Computed values

formula & space group & functional & mean atomic volume [Å³/atom] \\
\hline
CdPbSe2 & R3m & rev-vdW-DF2 & 34 \\